Simulation summary

With r²SCAN, we obtain for the (010) surface of YbBr2 [Pnnm] (10.2 Å film) (remark: 4f levels left out) an electron affinity χ of 2.57 eV. With HSE06+D3, we obtain for an ultrathin sheet of monoclinic RuSe2 [C2/m, No. 12] (1-layer) an electron affinity χ of 4.16 eV. With r²SCAN, we obtain for the (1 0 0) face of antiperovskite Sr3GeO [Pnma, No. 62] (t_film = 7.1 Å) an electron affinity χ of 1.77 eV. With GGA-PBEsol, we obtain for the (0 1 0) face of monoclinic Sc3NO3 [P2_1/m, No. 11] (t_film = 7.8 Å) an electron affinity χ of 3.10 eV. Calculations on a sheet of Cu2MoSe4 [I-42m] (1 layer) with r²SCAN yield an electron affinity χ of 4.35 eV. With TASK, we obtain for the (11-20) face of rhombohedral In2Al3P4Sb [R3m, No. 160] (t_film = 4.1 Å) an electron affinity χ of 3.02 eV. Calculations on a sheet of Ta3TeI7 [P63mc] (2 layers) with r2SCAN+D3(BJ) (remark: doubtful) yield an electron affinity χ of 5.20 eV. With GGA-PBEsol, we obtain for the (1 1 0) face of monoclinic Ga4SiO8 [C2/m, No. 12] (t_film = 8.5 Å) an electron affinity χ of 5.24 eV. With HISS, we obtain for the (0 1 0) face of monoclinic MgBe2Te3 [Cc, No. 9] (t_film = 6.3 Å) an electron affinity χ of 3.30 eV. Calculations on the (11-20) surface of NaCd4P3 [R-3m] (10.8 Å film) with sX-LDA yield an electron affinity χ of 4.58 eV. Calculations on a sheet of TaWReS6 with r²SCAN yield an electron affinity χ of 4.54 eV. With GGA-PBEsol, we obtain for the (0 0 1) face of triclinic KBr3 [P-1, No. 2] (t_film = 7.0 Å) an electron affinity χ of 3.87 eV. With HSE12, we obtain for the (0 1 0) face of monoclinic Hg2Zn2STe3 [Cm, No. 8] (t_film = 4.3 Å) an electron affinity χ of 3.11 eV. Calculations on an ultrathin sheet of monoclinic CdMn2Br6 [C2/m, No. 12] (1-layer) with r2SCAN+rVV10 yield an electron affinity χ of 3.80 eV. With r²SCAN, we obtain for the (1 1 0) face of tetragonal ordered Mg0.5Zn0.5S [I-42d, No. 122] (t_film = 5.9 Å) an electron affinity χ of 2.93 eV. Calculations on the (0 1 0) face of monoclinic Cs2TeO2F4 [C2/m, No. 12] (t_film = 12.5 Å) with HSE yield an electron affinity χ of 2.13 eV.